Relaxed structures from a DFT study of a Si vacancy near the interface of SiO2 on Si(001) (model 3)

They can include metastable forms and reference structures, such as a clean host or a free molecule. Learned potentials proposed many of the starting structures, and made any amorphous part.

A periodic cell (H6O69Si132, charge -2), relaxed in r2SCAN:
207
Lattice="10.8886 0 0 0 10.8886 0 0.5359 0.1607 30.0152" pbc="T T T"
O 2.81 8.185 0.138
O 8.32 2.693 0.239
Si 4.389 4.111 0.629
Si 1.658 7.096 0.612
Si 3.927 9.311 0.622
Si 1.276 1.293 0.715
Si 9.14 9.098 0.735
Si 7.24 1.56 0.776
Si 9.427 3.766 0.84
Si 7.45 7.375 0.767
Si 2.812 5.403 1.854
Si 5.571 8.201 1.941
Si 2.813 0.022 1.965
Si 5.662 2.765 2.05
Si 8.313 5.509 1.969
Si 0.085 8.198 1.968
Si 8.291 10.834 2.094
Si 10.923 2.608 2.185
Si 4.217 1.373 3.327
Si 1.483 4.074 3.33
Si 4.218 6.751 3.269
Si 6.974 4.148 3.403
Si 9.707 6.777 3.379
Si 1.45 9.552 3.353
Si 6.837 9.551 3.414
Si 9.622 1.249 3.526
Si 2.845 8.135 4.645
Si 2.849 2.721 4.7
Si 0.154 5.418 4.745
Si 5.548 5.447 4.733
Si 8.271 8.148 4.699
Si 8.281 2.718 4.767
Si 0.137 10.827 4.827
Si 5.522 10.913 4.769
Si 1.501 1.354 6.102
Si 6.906 1.37 6.124
Si 4.199 4.07 6.094
Si 9.674 4.053 6.108
Si 1.511 6.796 6.081
Si 6.924 6.797 6.092
Si 4.17 9.495 6.073
Si 9.624 9.47 6.125
Si 8.288 5.412 7.443
Si 5.55 8.153 7.448
Si 0.134 2.692 7.476
Si 5.55 2.717 7.475
Si 2.845 5.434 7.463
Si 11.008 8.117 7.46
Si 2.833 10.858 7.455
Si 8.274 10.868 7.468
Si 4.199 1.328 8.813
Si 9.649 1.33 8.839
Si 1.496 4.053 8.827
Si 6.929 4.067 8.829
Si 9.657 6.747 8.818
Si 4.204 6.792 8.839
Si 1.466 9.499 8.82
Si 6.905 9.505 8.826
Si 2.87 2.696 10.184
Si 8.275 2.69 10.197
Si 5.577 5.426 10.197
Si 11.012 5.389 10.19
Si 8.271 8.105 10.15
Si 2.827 8.156 10.198
Si 11.008 10.849 10.201
Si 5.537 10.863 10.186
Si 1.517 1.329 11.537
Si 1.495 6.742 11.546
Si 9.621 9.448 11.511
Si 6.886 1.331 11.552
Si 4.238 4.048 11.565
Si 9.634 4.051 11.564
Si 6.924 6.786 11.574
Si 4.188 9.522 11.579
Si 8.211 10.774 12.843
Si 11.033 2.675 12.867
Si 2.927 5.449 12.915
Si 8.272 5.411 12.948
Si 5.526 8.125 12.927
Si 10.954 8.062 12.869
Si 5.59 2.704 12.978
Si 2.844 10.887 12.971
Si 9.644 1.211 14.086
Si 1.494 4.087 14.185
Si 1.494 9.354 14.174
Si 9.627 6.741 14.337
Si 6.864 9.477 14.307
Si 4.215 1.378 14.385
Si 6.98 4.05 14.376
Si 4.372 6.682 14.371
Si 10.938 10.667 15.42
Si 8.439 2.593 15.52
Si 3.075 3.08 15.619
Si 11.16 5.479 15.615
Si 2.8 7.976 15.55
Si 8.178 8.059 15.677
Si 5.573 10.883 15.739
O 4.114 4.299 15.79
Si 5.585 5.077 16.027
O 1.075 0.835 16.155
Si 10.167 3.667 16.714
Si 3.991 9.504 16.855
Si 9.396 9.639 16.898
Si 7.329 1.112 16.973
O 2.453 2.681 17.111
Si 1.943 6.368 17.086
Si 0.93 2.075 17.19
Si 6.821 6.894 17.262
O 5.905 4.074 17.374
O 8.385 10.826 17.422
H 3.103 10.41 17.646
H 9.716 3.993 18.084
O 1.116 7.248 18.254
Si 5.401 8.431 18.338
O 9.995 8.981 18.28
O 6.991 1.923 18.371
O 0.491 1.366 18.593
Si 6.537 3.457 18.689
O 9.613 6.439 19.038
Si 10.665 7.677 18.984
O 7.754 4.413 19.222
Si 8.036 6.031 19.189
O 6.04 9.742 19.168
O 4.765 7.496 19.558
O 5.464 3.374 19.907
Si 10.912 1.29 20.12
O 9.304 1.155 20.392
O 4.72 0.88 20.474
O 11.09 8.144 20.49
Si 5.646 10.447 20.568
O 7.707 6.502 20.747
O 0.503 2.659 20.813
O 0.68 10.827 20.761
Si 4.654 2.435 20.926
O 3.117 2.891 20.969
Si 4.544 7.759 21.131
O 7.005 10.919 21.301
O 1.576 5.011 21.379
O 4.838 9.329 21.448
Si 10.921 9.472 21.376
Si 8.571 0.244 21.52
O 3.022 7.34 21.502
Si 1.707 3.386 21.582
O 9.324 9.702 21.576
O 5.508 6.849 22.064
Si 7.001 6.241 22.167
Si 2.31 6.128 22.286
O 5.303 2.607 22.417
O 6.972 4.663 22.575
O 0.731 9.238 22.817
O 8.759 0.934 22.974
O 1.503 2.936 23.121
O 3.45 5.288 23.08
Si 6.191 3.515 23.412
O 1.324 6.735 23.411
O 7.725 7.023 23.399
H 1.987 3.374 23.827
Si 0.666 8.104 23.952
O 7.169 2.546 24.267
O 10.043 7.765 24.34
Si 8.081 1.217 24.398
O 5.279 4.247 24.544
Si 3.926 5.112 24.597
Si 8.592 7.245 24.734
O 7.195 10.816 24.889
O 2.731 4.258 25.304
O 4.133 6.545 25.305
O 1.411 8.643 25.267
O 9.291 1.498 25.442
O 8.708 5.829 25.538
O 7.969 8.39 25.71
O 5.449 8.841 25.706
Si 6.891 9.583 25.905
H 2.881 10.603 25.913
O 0.755 2.697 26.134
Si 4.579 7.651 26.401
Si 2.179 9.429 26.444
Si 10.145 2.234 26.59
Si 2.028 3.58 26.59
O 9.361 3.608 26.978
Si 8.971 5.186 26.999
O 3.271 8.364 27.042
O 3.122 2.626 27.297
O 5.294 4.163 27.393
O 6.921 10.211 27.405
O 5.439 6.843 27.524
O 1.623 4.772 27.592
O 1.116 9.934 27.561
O 5.366 1.452 27.73
O 10.184 6.025 27.701
O 10.332 1.146 27.787
O 7.612 5.337 27.853
Si 4.566 2.831 27.99
Si 6.027 5.443 28.1
Si 6.14 0.236 28.487
Si 11.017 10.762 28.545
Si 0.575 5.516 28.568
O 9.917 9.74 29.168
O 1.377 6.715 29.293
H 7.698 7.299 29.347
O 5.088 10.187 29.289
O 7.201 0.927 29.48
O 4.406 3.125 29.573
O 10.903 4.434 29.617
O 5.748 5.357 29.699
O 0.935 0.385 29.841
H 2.359 2.405 29.759

A periodic cell (H6O69Si132, charge -1, net moment 1 μB), relaxed in r2SCAN:
207
Lattice="10.8886 0 0 0 10.8886 0 0.5359 0.1607 30.0152" pbc="T T T"
O 2.818 8.181 0.15
O 8.328 2.688 0.251
Si 4.403 4.108 0.637
Si 1.663 7.092 0.615
Si 3.938 9.305 0.625
Si 1.285 1.285 0.723
Si 9.146 9.092 0.746
Si 7.25 1.553 0.78
Si 9.438 3.762 0.843
Si 7.458 7.367 0.775
Si 2.82 5.399 1.858
Si 2.826 0.018 1.972
Si 8.325 5.504 1.978
Si 0.093 8.195 1.976
Si 5.579 8.194 1.95
Si 5.674 2.76 2.057
Si 8.299 10.83 2.104
Si 0.044 2.605 2.192
Si 4.228 1.368 3.334
Si 1.494 4.071 3.336
Si 4.223 6.743 3.276
Si 6.985 4.141 3.408
Si 9.718 6.774 3.387
Si 1.459 9.549 3.358
Si 6.844 9.547 3.42
Si 9.632 1.246 3.532
Si 2.86 2.717 4.706
Si 5.556 5.437 4.736
Si 2.851 8.131 4.651
Si 8.28 8.144 4.706
Si 8.29 2.713 4.774
Si 0.164 5.414 4.752
Si 0.145 10.823 4.831
Si 5.531 10.908 4.776
Si 1.508 1.352 6.104
Si 6.915 1.363 6.13
Si 4.213 4.06 6.104
Si 9.681 4.051 6.112
Si 1.52 6.792 6.088
Si 6.926 6.791 6.09
Si 4.175 9.493 6.077
Si 9.633 9.468 6.131
Si 8.291 5.41 7.441
Si 5.555 8.148 7.447
Si 0.141 2.689 7.476
Si 5.56 2.701 7.491
Si 2.865 5.432 7.468
Si 11.015 8.115 7.466
Si 2.837 10.856 7.458
Si 8.283 10.865 7.475
Si 4.205 1.309 8.83
Si 9.657 1.331 8.844
Si 1.507 4.052 8.82
Si 6.942 4.062 8.833
Si 9.651 6.749 8.816
Si 1.473 9.501 8.824
Si 6.909 9.495 8.822
Si 4.217 6.795 8.852
Si 2.874 2.696 10.18
Si 8.29 2.691 10.208
Si 5.598 5.427 10.199
Si 11.014 5.389 10.167
Si 8.271 8.109 10.158
Si 2.833 8.164 10.208
Si 5.537 10.824 10.201
Si 11.013 10.847 10.204
Si 1.528 1.323 11.533
Si 6.89 1.312 11.532
Si 4.239 4.062 11.546
Si 1.469 6.756 11.521
Si 9.616 9.46 11.517
Si 9.676 4.048 11.565
Si 6.95 6.774 11.593
Si 4.198 9.483 11.631
Si 5.579 2.695 12.933
Si 11.064 2.674 12.88
Si 2.88 5.448 12.87
Si 10.939 8.065 12.872
Si 8.205 10.779 12.856
Si 8.331 5.417 12.959
Si 5.539 8.057 12.99
Si 2.872 10.922 12.984
Si 9.625 1.256 14.086
Si 1.438 9.434 14.135
Si 1.562 4.062 14.203
Si 7.011 4 14.26
Si 6.864 9.467 14.319
Si 4.219 1.454 14.407
Si 4.253 6.633 14.4
Si 9.633 6.78 14.395
Si 10.898 10.721 15.44
Si 8.423 2.634 15.548
Si 2.836 8.185 15.508
Si 11.151 5.406 15.604
Si 3.217 3.222 15.698
Si 8.119 8.059 15.747
Si 5.583 10.918 15.704
O 1.083 0.843 16.171
Si 4.566 5.161 16.503
Si 10.164 3.65 16.769
Si 1.875 6.589 16.904
Si 4.013 9.629 16.908
Si 9.355 9.675 16.913
Si 7.29 1.14 16.963
O 2.458 2.738 17.133
Si 0.961 2.083 17.208
O 3.231 5.756 17.345
Si 6.653 6.928 17.277
O 5.388 4.147 17.541
O 8.36 10.876 17.466
H 3.081 10.556 17.609
H 9.729 4.007 18.134
O 10.079 8.99 18.219
O 6.804 2.021 18.26
O 1.115 7.119 18.251
Si 5.4 8.523 18.398
O 0.51 1.388 18.61
Si 6.327 3.519 18.689
O 9.533 6.467 18.932
Si 10.646 7.649 18.945
O 7.61 4.469 19.017
Si 7.941 6.082 19.124
O 6.021 9.826 19.236
O 4.724 7.581 19.586
O 5.47 3.375 20.049
Si 10.916 1.287 20.137
O 9.305 1.154 20.401
O 11.071 8.116 20.443
O 4.685 0.887 20.579
O 7.706 6.434 20.724
Si 5.637 10.475 20.666
O 0.672 10.8 20.738
O 0.497 2.651 20.844
Si 4.626 2.437 21.044
O 3.093 2.897 21.047
Si 4.543 7.772 21.176
Si 10.908 9.443 21.349
O 1.562 5.019 21.42
O 7.006 10.963 21.364
Si 8.584 0.247 21.547
O 3.028 7.337 21.548
O 4.863 9.33 21.535
O 9.312 9.688 21.547
Si 1.676 3.394 21.639
O 5.524 6.826 22.051
Si 7.012 6.207 22.161
Si 2.32 6.119 22.333
O 5.265 2.597 22.531
O 6.974 4.633 22.58
O 0.725 9.194 22.777
O 8.809 0.915 23.004
O 3.465 5.266 23.105
O 1.441 2.957 23.175
O 7.756 6.997 23.373
Si 6.208 3.513 23.468
O 1.345 6.728 23.466
H 1.946 3.372 23.88
Si 0.67 8.107 23.961
O 7.205 2.54 24.291
O 10.048 7.772 24.349
Si 8.108 1.203 24.421
O 5.323 4.282 24.595
Si 3.942 5.107 24.628
Si 8.598 7.231 24.727
O 7.207 10.805 24.892
O 2.757 4.232 25.326
O 4.117 6.55 25.321
O 1.412 8.703 25.251
O 9.308 1.475 25.476
O 8.721 5.818 25.532
O 7.952 8.368 25.696
O 5.441 8.844 25.72
Si 6.891 9.572 25.907
H 2.896 10.629 25.949
O 0.763 2.693 26.16
Si 4.568 7.655 26.415
Si 2.18 9.453 26.452
Si 10.153 2.232 26.616
Si 2.039 3.571 26.614
O 9.361 3.605 26.989
Si 8.973 5.184 26.999
O 3.257 8.37 27.048
O 3.124 2.615 27.332
O 5.291 4.159 27.412
O 6.932 10.202 27.408
O 5.425 6.843 27.539
O 1.634 4.776 27.601
O 1.112 9.942 27.571
O 5.378 1.447 27.742
O 10.186 6.021 27.707
O 10.337 1.159 27.828
O 7.609 5.346 27.846
Si 4.574 2.822 28.009
Si 6.026 5.445 28.105
Si 6.153 0.227 28.49
Si 0.579 5.516 28.57
Si 11.02 10.762 28.564
O 9.92 9.736 29.183
O 1.376 6.716 29.302
O 5.102 10.177 29.296
H 7.708 7.289 29.357
O 7.214 0.915 29.489
O 4.42 3.112 29.596
O 10.913 4.432 29.623
O 5.76 5.355 29.709
H 2.364 2.395 29.764
O 0.94 0.368 29.869

A periodic cell (H6O69Si132, charge -1, net moment 1 μB), relaxed in r2SCAN:
207
Lattice="10.8886 0 0 0 10.8886 0 0.5359 0.1607 30.0152" pbc="T T T"
O 8.331 2.655 0.25
O 2.819 8.146 0.154
Si 4.389 4.086 0.641
Si 1.665 7.059 0.624
Si 3.934 9.274 0.634
Si 1.281 1.248 0.724
Si 9.14 9.062 0.738
Si 7.246 1.527 0.783
Si 9.443 3.727 0.841
Si 7.455 7.333 0.772
Si 2.816 5.369 1.872
Si 8.324 5.468 1.972
Si 0.087 8.162 1.973
Si 5.578 8.158 1.952
Si 2.818 10.868 1.977
Si 5.665 2.729 2.053
Si 8.293 10.796 2.101
Si 0.045 2.569 2.195
Si 4.226 1.33 3.332
Si 1.492 4.031 3.342
Si 4.227 6.706 3.284
Si 6.984 4.104 3.405
Si 9.717 6.735 3.383
Si 1.454 9.508 3.361
Si 6.845 9.508 3.421
Si 9.632 1.205 3.53
Si 2.858 2.673 4.708
Si 5.558 5.393 4.74
Si 2.848 8.09 4.654
Si 8.279 8.102 4.705
Si 8.287 2.67 4.771
Si 0.159 5.374 4.751
Si 0.141 10.78 4.834
Si 5.528 10.868 4.774
Si 1.508 1.306 6.105
Si 6.916 1.319 6.128
Si 4.214 4.01 6.106
Si 9.679 4.006 6.11
Si 1.519 6.745 6.087
Si 6.931 6.745 6.092
Si 4.176 9.45 6.076
Si 9.631 9.421 6.134
Si 8.292 5.361 7.446
Si 5.555 8.1 7.442
Si 0.141 2.644 7.473
Si 5.561 2.65 7.494
Si 2.861 5.381 7.465
Si 11.014 8.064 7.468
Si 2.838 10.808 7.46
Si 8.278 10.816 7.475
Si 4.208 1.252 8.835
Si 9.654 1.285 8.836
Si 1.506 4.003 8.821
Si 6.938 4.014 8.834
Si 4.219 6.742 8.843
Si 9.658 6.694 8.823
Si 1.475 9.448 8.822
Si 6.904 9.441 8.823
Si 8.287 2.64 10.2
Si 2.882 2.651 10.178
Si 11.015 5.329 10.181
Si 5.59 5.378 10.201
Si 8.264 8.048 10.155
Si 2.837 8.102 10.202
Si 5.537 10.76 10.211
Si 11.011 10.797 10.19
Si 1.534 1.27 11.512
Si 6.88 1.269 11.524
Si 1.49 6.693 11.527
Si 9.618 9.401 11.498
Si 4.255 3.995 11.559
Si 9.653 4.005 11.571
Si 6.96 6.699 11.598
Si 4.198 9.401 11.641
Si 11.05 2.61 12.843
Si 10.944 8.008 12.848
Si 8.211 10.733 12.819
Si 5.642 2.685 12.948
Si 2.896 5.378 12.894
Si 8.257 5.294 12.99
Si 5.552 7.973 13.008
Si 2.86 10.853 12.961
Si 9.604 1.222 14.059
Si 1.403 9.398 14.128
Si 1.514 4.006 14.186
Si 4.235 1.379 14.338
Si 9.627 6.704 14.33
Si 6.856 9.45 14.289
Si 6.803 4.122 14.427
Si 4.226 6.604 14.462
Si 8.375 2.646 15.416
Si 10.888 10.719 15.415
Si 2.801 8.166 15.501
Si 3.123 3.043 15.635
Si 11.108 5.364 15.597
Si 8.238 8.123 15.653
Si 5.588 10.894 15.69
O 1.091 0.831 16.134
Si 4.342 4.951 16.311
Si 10.1 3.592 16.723
Si 7.294 1.197 16.89
Si 1.824 6.563 16.869
Si 4.002 9.604 16.877
Si 9.372 9.74 16.922
O 2.429 2.673 17.132
Si 0.914 2.049 17.191
O 3.132 5.643 17.262
Si 7.022 7.27 17.444
O 5.464 4.513 17.452
O 8.345 10.925 17.465
H 3.101 10.532 17.618
O 6.735 2.184 18.096
H 9.649 3.949 18.085
O 1.153 7.161 18.236
O 10.051 8.984 18.221
Si 5.411 8.602 18.405
O 0.459 1.343 18.586
Si 6.293 3.68 18.569
O 7.594 4.565 19.012
O 9.664 6.44 19.044
Si 10.704 7.688 18.962
Si 8.063 6.124 19.21
O 5.974 9.94 19.209
O 4.821 7.614 19.596
O 5.378 3.479 19.889
Si 10.891 1.347 20.126
O 9.284 1.226 20.411
O 11.149 8.21 20.434
O 4.671 0.981 20.536
Si 5.611 10.568 20.65
O 0.488 2.751 20.742
O 7.78 6.481 20.786
O 0.659 10.896 20.793
Si 4.613 2.544 20.952
O 3.076 2.978 21.018
Si 4.592 7.833 21.181
O 6.987 0.144 21.348
O 1.563 5.105 21.382
Si 10.902 9.514 21.353
Si 8.568 0.285 21.533
O 3.077 7.383 21.528
O 4.853 9.408 21.513
O 9.291 9.723 21.477
Si 1.65 3.477 21.581
O 5.582 6.922 22.083
Si 7.06 6.279 22.214
Si 2.34 6.18 22.309
O 5.305 2.708 22.412
O 7.008 4.708 22.63
O 0.661 9.259 22.803
O 8.807 0.897 23.011
O 1.371 3.026 23.105
O 3.465 5.306 23.087
Si 6.212 3.551 23.441
O 1.367 6.801 23.433
O 7.82 7.067 23.411
H 1.878 3.409 23.828
Si 0.694 8.162 23.977
O 7.179 2.533 24.246
Si 8.085 1.201 24.415
O 10.11 7.783 24.461
O 5.293 4.267 24.574
Si 3.921 5.105 24.613
Si 8.64 7.26 24.785
O 7.181 10.806 24.89
O 1.504 8.775 25.215
O 2.726 4.224 25.287
O 4.104 6.534 25.333
O 9.273 1.482 25.478
O 8.72 5.83 25.563
O 7.979 8.397 25.739
O 5.452 8.815 25.709
Si 6.883 9.575 25.915
H 2.956 10.665 26.048
O 0.75 2.671 26.134
Si 4.573 7.638 26.421
Si 2.22 9.473 26.478
Si 10.143 2.219 26.613
Si 2.021 3.56 26.584
O 9.368 3.599 26.996
Si 8.97 5.174 27.023
O 3.274 8.363 27.064
O 3.113 2.615 27.304
O 5.283 4.146 27.408
O 6.907 10.204 27.41
O 5.434 6.826 27.539
O 1.61 4.764 27.569
O 1.107 9.919 27.57
O 10.173 6.012 27.743
O 10.335 1.136 27.814
O 5.35 1.435 27.752
O 7.603 5.315 27.863
Si 4.553 2.815 28.004
Si 6.019 5.425 28.113
Si 6.13 0.219 28.501
Si 0.578 5.488 28.577
Si 11.01 10.739 28.56
O 9.909 9.711 29.174
O 1.39 6.675 29.307
O 5.089 10.159 29.306
H 7.698 7.263 29.354
O 7.2 0.902 29.489
O 4.389 3.11 29.587
O 10.926 4.388 29.621
O 5.746 5.336 29.714
H 2.365 2.349 29.76
O 0.924 0.341 29.869

A periodic cell (H6O69Si132, charge -1, net moment 1 μB), relaxed in r2SCAN:
207
Lattice="10.8886 0 0 0 10.8886 0 0.5359 0.1607 30.0152" pbc="T T T"
O 8.326 2.647 0.245
O 2.812 8.136 0.154
Si 4.359 4.089 0.64
Si 1.657 7.051 0.625
Si 3.921 9.268 0.632
Si 1.264 1.233 0.714
Si 9.125 9.056 0.72
Si 7.232 1.528 0.777
Si 9.439 3.717 0.835
Si 7.444 7.325 0.76
Si 2.801 5.364 1.882
Si 5.569 8.148 1.942
Si 5.646 2.724 2.041
Si 8.314 5.458 1.958
Si 0.071 8.154 1.961
Si 2.801 10.855 1.973
Si 8.279 10.786 2.087
Si 10.927 2.557 2.188
Si 4.215 1.314 3.321
Si 1.482 4.015 3.341
Si 4.222 6.697 3.28
Si 6.974 4.092 3.391
Si 9.707 6.72 3.371
Si 1.442 9.491 3.355
Si 6.838 9.493 3.411
Si 9.623 1.188 3.517
Si 2.84 8.074 4.646
Si 2.849 2.652 4.7
Si 0.146 5.357 4.743
Si 5.553 5.379 4.733
Si 8.271 8.083 4.695
Si 8.278 2.654 4.754
Si 0.13 10.762 4.825
Si 5.518 10.85 4.762
Si 1.501 1.281 6.099
Si 6.909 1.299 6.112
Si 4.207 3.99 6.089
Si 9.671 3.983 6.098
Si 1.512 6.725 6.076
Si 6.931 6.724 6.087
Si 4.171 9.428 6.068
Si 9.626 9.398 6.122
Si 8.293 5.337 7.441
Si 2.849 5.351 7.448
Si 5.549 8.073 7.435
Si 5.554 2.631 7.474
Si 11.019 2.618 7.464
Si 11.01 8.043 7.456
Si 2.83 10.78 7.451
Si 8.272 10.793 7.456
Si 4.206 1.231 8.811
Si 9.649 1.251 8.825
Si 1.501 3.971 8.812
Si 6.933 3.986 8.82
Si 4.209 6.702 8.822
Si 9.669 6.664 8.815
Si 1.472 9.416 8.819
Si 6.91 9.415 8.806
Si 8.279 8.024 10.136
Si 2.872 2.608 10.163
Si 8.277 2.607 10.184
Si 5.58 5.342 10.186
Si 11.031 5.305 10.184
Si 2.829 8.047 10.185
Si 5.531 10.736 10.178
Si 11.006 10.768 10.185
Si 1.529 1.235 11.512
Si 6.885 1.218 11.506
Si 4.239 3.956 11.544
Si 9.655 3.963 11.544
Si 9.634 9.357 11.498
Si 1.51 6.65 11.561
Si 6.939 6.695 11.557
Si 4.194 9.37 11.583
Si 11.06 2.595 12.843
Si 8.215 10.685 12.809
Si 5.556 2.556 12.914
Si 2.933 5.327 12.935
Si 8.302 5.338 12.918
Si 10.957 7.975 12.872
Si 2.823 10.739 12.923
Si 5.561 7.998 12.963
Si 9.663 1.125 14.022
Si 7.004 3.895 14.234
Si 1.481 4.004 14.218
Si 1.478 9.268 14.196
Si 4.169 1.214 14.314
Si 9.641 6.663 14.349
Si 6.87 9.423 14.302
Si 4.324 6.61 14.431
Si 8.485 2.532 15.427
Si 10.924 10.624 15.414
Si 2.997 2.831 15.589
Si 2.789 7.924 15.614
Si 5.475 4.856 15.74
Si 0.292 5.436 15.654
Si 8.247 8.077 15.657
Si 5.574 10.833 15.713
O 4.246 3.817 15.831
O 1.04 0.818 16.131
Si 10.134 3.63 16.702
Si 7.311 1.159 16.892
Si 4.003 9.478 16.868
Si 9.385 9.693 16.929
O 2.409 2.583 17.122
Si 1.971 6.311 17.15
Si 0.871 2.022 17.209
O 6.067 4.668 17.285
O 8.354 10.884 17.446
Si 7.107 7.285 17.53
H 3.09 10.416 17.587
H 9.586 3.945 18.038
O 6.891 2.201 18.11
O 1.183 7.276 18.283
O 10.016 8.988 18.267
Si 5.458 8.612 18.433
Si 6.518 3.731 18.541
O 0.415 1.307 18.594
Si 10.75 7.743 19.025
O 7.75 4.562 19.223
O 9.748 6.465 19.172
O 5.978 10 19.185
Si 8.157 6.15 19.318
O 5.367 3.578 19.672
O 4.91 7.649 19.663
Si 10.881 1.421 20.141
O 4.676 1.095 20.431
O 9.274 1.341 20.436
O 11.181 8.313 20.487
Si 5.599 10.673 20.601
O 0.52 2.852 20.65
Si 4.64 2.674 20.797
O 0.634 0.113 20.878
O 3.111 3.131 20.894
O 7.795 6.599 20.851
Si 4.628 7.939 21.226
O 6.961 0.267 21.316
O 1.57 5.212 21.345
Si 10.864 9.605 21.39
O 9.246 9.798 21.417
Si 8.543 0.367 21.515
Si 1.683 3.58 21.492
O 3.111 7.481 21.546
O 4.835 9.536 21.491
O 5.363 2.86 22.241
O 5.621 7.084 22.187
Si 2.341 6.276 22.289
Si 7.089 6.405 22.283
O 7.018 4.838 22.703
O 0.532 9.351 22.877
O 8.794 0.913 23.017
O 1.429 3.071 23.003
O 3.449 5.384 23.073
Si 6.2 3.618 23.387
O 1.353 6.896 23.398
O 7.906 7.173 23.454
H 1.897 3.461 23.748
Si 0.698 8.233 24.015
O 7.132 2.556 24.178
Si 8.04 1.233 24.398
O 5.229 4.241 24.532
Si 3.888 5.126 24.594
O 10.181 7.792 24.636
Si 8.676 7.316 24.86
O 7.137 10.84 24.881
O 2.676 4.251 25.247
O 1.596 8.86 25.184
O 4.098 6.528 25.357
O 9.207 1.527 25.482
O 8.682 5.869 25.612
O 5.455 8.811 25.693
O 7.999 8.464 25.785
Si 6.865 9.608 25.913
O 0.719 2.672 26.099
H 3.007 10.717 26.146
Si 4.578 7.645 26.425
Si 1.983 3.577 26.545
Si 2.255 9.51 26.501
Si 10.117 2.232 26.604
O 9.371 3.62 27.013
Si 8.95 5.188 27.056
O 3.289 8.378 27.082
O 3.081 2.646 27.274
O 5.253 4.168 27.404
O 6.864 10.239 27.405
O 1.56 4.777 27.529
O 5.447 6.844 27.545
O 1.103 9.918 27.569
O 10.322 1.133 27.79
O 5.306 1.457 27.76
O 10.138 6.032 27.791
O 7.583 5.29 27.9
Si 4.512 2.842 27.993
Si 6 5.433 28.123
Si 6.092 0.243 28.502
Si 10.992 10.737 28.546
Si 0.562 5.487 28.578
O 9.889 9.705 29.155
O 1.396 6.659 29.306
H 7.683 7.257 29.343
O 5.062 10.172 29.309
O 7.173 0.918 29.483
O 4.338 3.136 29.576
O 10.935 4.371 29.621
H 2.351 2.32 29.74
O 5.712 5.347 29.722
O 0.887 0.337 29.868
